First-principles data

[ωB97M-V//ωB97X-D3(BJ)] gas-phase dissociative electron attachment e⁻ + P(vinyl)2 → P(vinyl) + C2H3⁻ (remark: not checked against measurements): E_th (thermochemical, 0 K) = 2.48 eV
[r²SCAN-D4//ωB97X-D3(BJ)] the gas-phase dissociative ionization e⁻ + SiO(OH)2 → SiO(OH) + OH⁺ + 2 e⁻ (remark: not checked against measurements): E_th (thermochemical, 0 K) = 18.18 eV
[PBE0-D3(BJ)//ωB97X-D3(BJ)] gas-phase dissociative electron attachment e⁻ + InMe2(iBu) → InMe2 + iBu⁻ (remark: not checked against measurements): E_th (thermochemical, 0 K) = 2.52 eV
[PBE0-D3(BJ)//ωB97X-D3(BJ)] gas-phase dissociative ionization e⁻ + TiCl4(PMe3) → TiCl3(PMe3)⁺ + Cl + 2 e⁻ (remark: not checked against measurements): E_th (thermochemical, 0 K) = 10.09 eV
[r²SCAN-D4//ωB97X-D3(BJ)] non-resonant production of the fragment ion pair Ag⁺ + PF3⁻ by electron impact on gaseous Ag(PF3) (remark: not checked against measurements): E_th (thermochemical, 0 K) = 8.21 eV
[r²SCAN-D4//ωB97X-D3(BJ)] gas-phase dissociative electron attachment e⁻ + Se(vinyl)2 → Se(vinyl) + C2H3⁻ (remark: not checked against measurements): E_th (thermochemical, 0 K) = 2.37 eV
[ωB97M-V//ωB97X-D3(BJ)] the gas-phase ion-pair formation e⁻ + N2F4 → NF2⁺ + NF2⁻ + e⁻, parent molecule: tetrafluorohydrazine (remark: not checked against measurements): E_th (thermochemical, 0 K) = 11.26 eV
[ωB97M-V//ωB97X-D3(BJ)] gas-phase electron-impact dissociative ionization PFBr2 + e⁻ → Br⁺ + PFBr + 2e⁻ (remark: not checked against measurements): E_th (thermochemical, 0 K) = 14.45 eV
[B2GP-PLYP-D3(BJ)//ωB97X-D3(BJ)] gas-phase dissociative ionization e⁻ + VEtCl3 → VEtCl2⁺ + Cl + 2 e⁻ (remark: not checked against measurements; spin-contaminated): E_th (thermochemical, 0 K) = 11.55 eV
[B2GP-PLYP-D3(BJ)//ωB97X-D3(BJ)] gas-phase ion-pair formation e⁻ + SiCpMe2 → SiMe2⁺ + Cp⁻ + e⁻ (remark: not checked against measurements): E_th (thermochemical, 0 K) = 7.90 eV
[ωB97M-V//ωB97X-D3(BJ)] Cl-loss channel forming RhF2⁻ in DEA to gaseous RhF2Cl (remark: not checked against measurements): E_th (thermochemical, 0 K) = -0.66 eV
[B2GP-PLYP-D3(BJ)//ωB97X-D3(BJ)] the gas-phase dissociative electron attachment e⁻ + SeCl(SH) → SeCl⁻ + SH (remark: not checked against measurements): E_th (thermochemical, 0 K) = -0.05 eV